Simulation summary

We ran PBEsol on Sn₂Si₃C₄Ge in I4̄m2, No. 119 and found that its bulk modulus is 146 GPa.
We ran PBEsol on Ba₂TeO in P4/mmm, No. 123 and found that its bulk modulus is 40 GPa.
When Cd4BeSeTe4 in R3m is calculated with PET-OMat-S (machine-learned potential), the bulk modulus is 39 GPa.
When KRbAuBr3I in Pm is calculated with SevenNet-l3i5 (machine-learned potential), the bulk modulus is 7 GPa.
We ran PBEsol on intermetallic TaRu₂Co in P4/mmm, No. 123 and found that its bulk modulus is 293 GPa.
We ran PBEsol on BeZn₃S₄ (beryllium zinc sulfide) in P4̄m2, No. 115 and found that its bulk modulus is 83 GPa.
When intermetallic VWPd₂ in Cmmm, No. 65 is calculated with HSE06, the bulk modulus is 250 GPa.
When BaSrMo₂O₈ (barium strontium molybdenum oxide) in I4̄m2, No. 119 is calculated with PET-MAD-S 1.6 (machine-learned potential), the bulk modulus is 61 GPa.
We ran PET-OMat-S+D3(BJ) (machine-learned potential) on Bi₇SbSe₁₂ in Pm, No. 6 and found that its bulk modulus is 39 GPa.
We ran PBEsol on intermetallic RuCuTi₂ in Fm3̄m, No. 225 and found that its bulk modulus is 187 GPa.
When Hf2SnS5Se in P3m1 is calculated with rVV10, the bulk modulus is 38 GPa.
We ran SevenNet-0 (machine-learned potential) on Sr₂CaRuSe₆ (strontium calcium ruthenium selenide) in I4/m, No. 87 and found that its bulk modulus is 50 GPa.
When CdZn₃Te₂S₂ in Amm2, No. 38 is calculated with PET-MAD-S 1.6 (machine-learned potential), the bulk modulus is 54 GPa.
We ran PBEsol on Rb₂Te₅ (rubidium telluride) in C2/m, No. 12 and found that its bulk modulus is 19 GPa.
We ran optPBE-vdW on CaPb₂SnTe₄ (calcium lead tin telluride) in P2/m, No. 10 and found that its bulk modulus is 38 GPa.
We ran PET-OMAD-S (machine-learned potential) on InCdBiBr₅Cl in P1, No. 1 and found that its bulk modulus is 17 GPa.
When Ag2Al2SeS3 in C2 is calculated with SevenNet-0+D3(BJ) (machine-learned potential), the bulk modulus is 59 GPa.
When RbMg₃ZnPAs₂ in Pmm2, No. 25 is calculated with PBEsol, the bulk modulus is 31 GPa.
We ran PET-OMAD-S (machine-learned potential) on PbZnSe₂ (lead zinc selenide) in Pmn2₁, No. 31 and found that its bulk modulus is 27 GPa.
We ran PBEsol on ScIn3GaN5 in R3m and found that its bulk modulus is 145 GPa.
When intermetallic Rh₃IrAl₄ in P4/mmm, No. 123 is calculated with PBEsol, the bulk modulus is 221 GPa.
We ran r2SCAN on intermetallic RuTi in R3̄m, No. 166 and found that its bulk modulus is 231 GPa.
When Sr2SI2 in R-3m is calculated with rVV10, the bulk modulus is 22 GPa.
When intermetallic HfTaPt₄ in Pmmm, No. 47 is calculated with PET-OMat-S (machine-learned potential), the bulk modulus is 215 GPa.
When intermetallic VMoIrCu in Pmmm, No. 47 is calculated with PET-OMat-S (machine-learned potential), the bulk modulus is 225 GPa.
When CdHg₃Se₂Te₂ in Cmm2, No. 35 is calculated with LDA, the bulk modulus is 55 GPa.
When intermetallic NiPdAu₂Sn₈ in I4/mmm, No. 139 is calculated with PBEsol, the bulk modulus is 84 GPa.
We ran PBEsol on Ag₂CdGeSeTe₃ in Cm, No. 8 and found that its bulk modulus is 47 GPa.
When BiSbSTeSe in Cm, No. 8 is calculated with rVV10, the bulk modulus is 33 GPa.
We ran MACE-MPA-0 (machine-learned potential) on LaY₃C₈ (lanthanum yttrium carbide) in Immm, No. 71 and found that its bulk modulus is 103 GPa.
When ZnSiSe₃ in R3̄, No. 148 is calculated with SevenNet-l3i5 (machine-learned potential), the bulk modulus is 22 GPa.
When Sc₆O (scandium oxide) in P3̄1m, No. 162 is calculated with HSE06, the bulk modulus is 72 GPa.